First-principles data

amorphous In-Zn oxide (In:Zn = 1:2), Zn atom (bonded to 4 O; 2.69 Å from the defect) at interstitial H (charge +1; as a hydroxyl; nearest metals Zn at 2.4 Å, Zn at 2.5 Å, Zn at 2.6 Å, Zn at 2.7 Å and In at 2.7 Å) | r2SCAN meta-GGA (remark: not checked against measurements; a learned potential made the glass; without the cell's charged background, about 0.2 eV higher per unit of positive charge; with the core hole its sign may differ) | initial-state Zn 1s binding energy relative to the average for zinc in the defect-free film: 0.01 eV | Zn 1s BE shift (initial state only, same atom, defective minus pristine): 0.13 eV
amorphous Ga-Zn oxide (Ga:Zn = 1:2), Zn atom (bonded to 4 O; 2.52 Å from the defect) at interstitial H (charge +1; as a hydroxyl; nearest metals Zn at 2.3 Å, Zn at 2.5 Å, Ga at 2.6 Å, Zn at 2.8 Å and Ga at 2.9 Å) | r2SCAN meta-GGA (remark: not checked against measurements; a learned potential made the glass; includes a lasting rearrangement of the glass; without the cell's charged background, about 0.2 eV higher per unit of positive charge; with the core hole its sign may differ) | initial-state Zn 1s binding energy relative to the average for zinc in the defect-free film: -0.21 eV | Zn 1s BE shift (initial state only, same atom, defective minus pristine): -0.16 eV
a-Ga-Zn-O (cation ratio Ga:Zn = 1:1), Zn atom (bonded to 4 O; 2.27 Å from the defect) at an O vacancy holding two H (charge 0; as two H on metals; the missing O was bonded to 2 Ga and 1 Zn; nearest metals Ga at 1.8 Å, Ga at 1.9 Å, Zn at 2.4 Å, Zn at 2.6 Å and Ga at 3.4 Å) | r2SCAN meta-GGA (remark: not checked against measurements; a learned potential made the glass; includes a lasting rearrangement of the glass; with the core hole its sign may differ) | initial-state Zn 1s binding energy relative to the average for zinc in the defect-free film: 0.39 eV | Zn 1s BE shift (initial state only, same atom, defective minus pristine): -0.04 eV
a-Ga-Zn-O (cation ratio Ga:Zn = 2:1), Zn atom (bonded to 4 O; 2.63 Å from the defect) at an O vacancy with one H 3.5 Å away (charge -1; as H on metal; the missing O was bonded to 2 Ga and 1 Zn; the metals nearest to the vacant site are Ga at 1.3 Å, Ga at 1.8 Å, Zn at 2.1 Å, Ga at 3.2 Å and Ga at 3.5 Å) | r2SCAN meta-GGA (remark: not checked against measurements; a learned potential made the glass; metals trap two of the electrons; without the cell's charged background, about 0.2 eV higher per unit of positive charge; with the core hole its sign may differ) | initial-state Zn 1s binding energy relative to the average for zinc in the defect-free film: 0.01 eV | Zn 1s BE shift (initial state only, same atom, defective minus pristine): -0.02 eV
a-In-Zn-O (cation ratio In:Zn = 2:1), Zn atom (bonded to 5 O; 3.82 Å from the defect) at an O vacancy holding one H (charge +1; as H on metal; the missing O was bonded to 3 In and 1 Zn; nearest metals In at 2.3 Å, In at 2.4 Å, In at 2.4 Å, Zn at 2.7 Å and In at 2.9 Å) | r2SCAN meta-GGA (remark: not checked against measurements; a learned potential made the glass; the structure isn't a minimum in HSE06; includes a lasting rearrangement of the glass; without the cell's charged background, about 0.2 eV higher per unit of positive charge; with the core hole its sign may differ) | initial-state Zn 1s binding energy relative to the average for zinc in the defect-free film: -0.41 eV | Zn 1s BE shift (initial state only, same atom, defective minus pristine): -0.17 eV
amorphous In-Ga-Zn oxide (In:Ga:Zn = 2:1:3), Zn atom (bonded to 4 O; 3.26 Å from the defect) at an O vacancy (charge 0; the missing O was bonded to 2 In, 1 Ga and 1 Zn; nearest metals In at 2.3 Å, In at 2.4 Å, Zn at 2.5 Å, Ga at 3.0 Å and Zn at 3.2 Å) | r2SCAN meta-GGA (remark: not checked against measurements; a learned potential made the glass; with the core hole its sign may differ) | initial-state Zn 1s binding energy relative to the average for zinc in the defect-free film: 0.55 eV | Zn 1s BE shift (initial state only, same atom, defective minus pristine): 0.09 eV
amorphous In-Ga-Zn oxide (In:Ga:Zn = 4:1:1), Zn atom (bonded to 5 O; 2.89 Å from the defect) at interstitial H (charge -1; as a hydroxyl; nearest metals Zn at 2.3 Å, In at 2.6 Å, In at 2.6 Å, Zn at 2.9 Å and In at 3.0 Å) | r2SCAN meta-GGA (remark: not checked against measurements; a learned potential made the glass; it may ionize in a larger cell; metals trap two of the electrons, and in HSE06 such forms are almost never as stable as charge +1; without the cell's charged background, about 0.2 eV higher per unit of positive charge; with the core hole its sign may differ) | initial-state Zn 1s binding energy relative to the average for zinc in the defect-free film: 0.13 eV | Zn 1s BE shift (initial state only, same atom, defective minus pristine): 0.01 eV
a-In-Zn-O (cation ratio In:Zn = 1:5), Zn atom (bonded to 4 O; 3.60 Å from the defect) at interstitial H (charge -1; as H on metal; nearest metals Zn at 1.7 Å, Zn at 1.7 Å, Zn at 2.6 Å, In at 2.6 Å and In at 3.3 Å) | r2SCAN meta-GGA (remark: not checked against measurements; a learned potential made the glass; usually not the lowest form at this charge; without the cell's charged background, about 0.2 eV higher per unit of positive charge; with the core hole its sign may differ) | initial-state Zn 1s binding energy relative to the average for zinc in the defect-free film: 0.26 eV | Zn 1s BE shift (initial state only, same atom, defective minus pristine): 0.05 eV